DFT results

- Sr2Pd4GaGe3 (P-4m2): r2SCAN density of states at the Fermi energy 0.51 per eV per atom
- V2Mn2Ga (I4mm): r2SCAN plasma frequency 3.12 eV, rms electron group velocity at EF 4.22 ×10⁵ m/s, λ × ρ0 26.0 ×10⁻¹⁶ Ω m², min. plasma freq. 0.72 eV, maximum plasma energy ħω_p 3.79 eV, ρλ product along the best axis 17.6 ×10⁻¹⁶ Ω m²